Computed values

| Crystal | Case | Theory | Remark | Initial-state O 1s binding-energy shift (relative to its element's mean in the defect-free film) [eV] | Initial-state O 1s binding-energy shift (relative to the same atom without the defect) [eV] |
|---|---|---|---|---|---|
| a-InGaZnO4 (cooling rate 3 K/ps) | O atom (bonded to 1 In and 2 Ga; 3.58 Å from the defect) at an O vacancy (charge +2; the missing O was bonded to 2 Ga and 2 Zn; nearest metals Ga at 2.1 Å, Zn at 2.2 Å, Zn at 2.3 Å, Ga at 2.3 Å and In at 3.4 Å) | r²SCAN | not checked against measurements; a learned potential made the glass; without the cell's charged background, about 0.2 eV higher per unit of positive charge; with the core hole its sign may differ | 0.08 | 0.41 |
| amorphous 1:1:4 indium-gallium-zinc oxide | O atom (bonded to 1 In and 3 Zn; 3.28 Å from the defect) at an O vacancy (charge 0; the missing O was bonded to 4 Zn; nearest metals Zn at 1.5 Å, Zn at 1.8 Å, Zn at 1.9 Å, Zn at 3.2 Å and Zn at 3.3 Å) | r²SCAN | not checked against measurements; a learned potential made the glass; with the core hole its sign may differ | -0.10 | 0.06 |
| amorphous 2:1:2 indium-gallium-zinc oxide | O atom (bonded to 2 In, 1 Ga and 1 Zn; 2.99 Å from the defect) at an O vacancy holding one H (charge +1; as H on metal; the missing O was bonded to 3 In and 1 Ga; nearest metals Ga at 1.8 Å, In at 2.4 Å, In at 2.5 Å, In at 2.5 Å and Ga at 3.6 Å) | r²SCAN | not checked against measurements; a learned potential made the glass; without the cell's charged background, about 0.2 eV higher per unit of positive charge; with the core hole its sign may differ | 0.48 | 0.07 |